hexagonal ZrCo6Si6 (P6/mmm)
functional: DFT (PBEsol)
near-Fermi-level density of states (DOS, window half-width ≈ 0.4 eV): 0.642 states/eV per atom

PbGa2Te4 (Cccm)
functional: DFT-LDA
calculated bandgap energy: 0.62 eV